{"compound": "scandia (Sc2O3)", "space_group": "No. 12", "method": "hybrid DFT (HSE06)", "lowest optical phonon at the zone centre (negative if imaginary) [cm⁻¹]": 102.5}
{"compound": "ordered BBr0.5I2.5", "space_group": "No. 6", "method": "optB88-vdW", "lowest optical phonon at the zone centre (negative if imaginary) [cm⁻¹]": 33.89}
{"compound": "MgMoAu2", "space_group": "No. 123", "method": "PET-OMat-S (machine-learned potential)", "lowest optical phonon at the zone centre (negative if imaginary) [cm⁻¹]": 71.74}
{"compound": "PtPbAsO6", "space_group": "No. 149", "method": "hybrid DFT (HSE06)", "lowest optical phonon at the zone centre (negative if imaginary) [cm⁻¹]": 103.6}